DFT results

GeSi2C3 (P3m1, trigonal) was studied in r2SCAN-L, where its formation energy equals -0.07 eV/atom.
Within LDA, SrGaN (P4/nmm, tetragonal) is found to have a formation energy of -1.00 eV/atom.
Within revTPSS, LaCu3Si (P4mm) (remark: doubtful: it includes the strain energy of another functional's geometry) is found to have a formation energy of -0.31 eV/atom.
Within PET-MAD-S 1.6 (machine-learned potential), Ti3Pd2 (I4/mmm, tetragonal) is found to have a formation energy of -0.44 eV/atom.
Within LDA, LiTaN2 (I-42d, tetragonal) (remark: doubtful: it includes the strain energy of another functional's geometry) is found to have a formation energy of -1.20 eV/atom.
Within rev-vdW-DF2, VAl (P21/m, monoclinic) is found to have a formation energy of -0.23 eV/atom.
Within PBEsol, Pt2CdZn (P4/mmm) is found to have a formation energy of -0.46 eV/atom.
Within r2SCAN, MnPd2Sn (Fm-3m) is found to have a formation energy of -0.54 eV/atom.
LiBiTi2O6 (Pmm2, orthorhombic) was studied in vdW-DF (remark: doubtful: it includes the strain energy of another functional's geometry), where its formation energy equals -2.70 eV/atom.
Within HSE06+D3(BJ), Pt2Se3S (P2/m) (remark: doubtful: it includes the strain energy of another functional's geometry) is found to have a formation energy of -0.38 eV/atom.
Within PBEsol, Ca2AgAuO4 (C2/m, monoclinic) is found to have a formation energy of -1.64 eV/atom.
Rb2InBiCl6 (R3) was studied in r2SCAN, where its formation energy equals -1.59 eV/atom.
SrPbTi2O6 (Pmm2) was studied in r2SCAN, where its formation energy equals -3.04 eV/atom.
Within BLYP, Cu2ZnI4 (I-42m) is found to have a formation energy of -0.44 eV/atom.
Within HSE06, LaCu2Al3 (P6/mmm, hexagonal) is found to have a formation energy of -0.50 eV/atom.
Within r2SCAN+rVV10, GeSc2Te4 (R3m, rhombohedral) is found to have a formation energy of -0.99 eV/atom.
NaGaIn2I6 (R-3, rhombohedral) was studied in PET-MAD-S 1.6 (machine-learned potential), where its formation energy equals -0.77 eV/atom.
Lu2OSeF2 (R-3m, rhombohedral) was studied in MS1 (remark: doubtful: it includes the strain energy of another functional's geometry), where its formation energy equals -3.30 eV/atom.
Within PBEsol, CsO4Br (I41/amd) is found to have a formation energy of -0.51 eV/atom.
Within LAK, CaRhAl4Si2 (P4/mmm, tetragonal) (remark: doubtful: it includes the strain energy of another functional's geometry) is found to have a formation energy of -0.50 eV/atom.
Within rVV10, Ge2NiF6 (P-3, trigonal) is found to have a formation energy of -2.03 eV/atom.
Within HSE06, CdScSe2 (P4/mmm, tetragonal) (remark: doubtful: it includes the strain energy of another functional's geometry) is found to have a formation energy of -1.13 eV/atom.
Ti2TaNbN4 (I4/mmm) was studied in MACE-MPA-0 (machine-learned potential), where its formation energy equals -1.37 eV/atom.
Ni9GaGe2 (P-3m1, trigonal) was studied in LDA (remark: doubtful: it includes the strain energy of another functional's geometry), where its formation energy equals -0.34 eV/atom.
Ba2AsTaO6 (Fm-3m, cubic) was studied in WC (remark: doubtful: it includes the strain energy of another functional's geometry), where its formation energy equals -2.55 eV/atom.
Within PET-OMAD-S (machine-learned potential), Cd3Pt4Al (I4/mmm, tetragonal) is found to have a formation energy of -0.48 eV/atom.
Within vdW-DF-cx, NbGeP (P4/nmm) (remark: doubtful: it includes the strain energy of another functional's geometry) is found to have a formation energy of -0.56 eV/atom.
Within PBEsol, Ru4ZrGe3 (Im-3m, cubic) is found to have a formation energy of -0.41 eV/atom.
Within SevenNet-0 (machine-learned potential), ordered Zn0.25Hg0.75Te (R3m, rhombohedral) is found to have a formation energy of -0.25 eV/atom.
Sc3Rh2Zn (P4/mmm, tetragonal) was studied in r2SCAN, where its formation energy equals -0.87 eV/atom.
BaMgAu2In2 (P-3m1, trigonal) was studied in LDA, where its formation energy equals -0.56 eV/atom.
Within LAK, WNbS2TeSe (Pm) (remark: doubtful: it includes the strain energy of another functional's geometry) is found to have a formation energy of -0.70 eV/atom.